Computed values

AM05 predicts that MnRu2V (space group P4/mmm, no. 123) (remark: doubtful: it includes the strain energy of another functional's geometry) has a formation energy of -0.10 eV per atom.
r2SCAN predicts that Al2Au3Zn (space group P4/mmm, no. 123) has a formation energy of -0.26 eV per atom.
r2SCAN gives Ag2MgSe4Sn (space group I-42m, no. 121) a formation energy of -0.58 eV per atom.
AM05 gives GaAlP2 (space group P-4m2) a formation energy of -0.47 eV per atom.
r2SCAN+D3(BJ) predicts that germanium dioxide (space group I4/m, no. 87) (remark: doubtful: it includes the strain energy of another functional's geometry) has a formation energy of -1.78 eV per atom. Experimentally, GeO2 (phase not stated) has a formation enthalpy of -131.7 kcal/mol (298 K).
HSE06 predicts that Mg2PSb3 (space group Cmc21) has a formation energy of -0.08 eV per atom.
PET-OMat-S (machine-learned potential) gives Ge2MgRh2Sr (space group P-3m1, no. 164) a formation energy of -0.67 eV per atom.
PET-OMat-S (machine-learned potential) predicts that CdGe4Te5 (space group I4/mmm, no. 139) has a formation energy of -0.12 eV per atom.
RPA@r2SCAN gives KC2N2Br (space group C2/m) (remark: doubtful: it includes the strain energy of another functional's geometry) a formation energy of 0.03 eV per atom.
r2SCAN+rVV10 predicts that MoSSe3Ta (space group P3m1, no. 156) has a formation energy of -0.89 eV per atom.
r2SCAN+rVV10 gives AgBO4Si (space group I-4, no. 82) (remark: doubtful: it includes the strain energy of another functional's geometry) a formation energy of -2.28 eV per atom.
PET-OMat-S (machine-learned potential) predicts that Co3PtGeSi3 (space group R3) has a formation energy of -0.43 eV per atom.
r2SCAN+rVV10 predicts that K2SSbScTe3 (space group Pm, no. 6) (remark: doubtful: it includes the strain energy of another functional's geometry) has a formation energy of -1.13 eV per atom.
PBEsol gives ilmenite-type zinc metatitanate a formation energy of -2.46 eV per atom. Measurements on ZnTiO3 (R-3) find a formation enthalpy of -309.1 kcal/mol (298 K).
r2SCAN predicts that Co2MnPt (space group P4/mmm, no. 123) has a formation energy of -0.23 eV per atom.
PBEsol predicts that BaLi2S2 (space group I4/mmm, no. 139) has a formation energy of -1.66 eV per atom.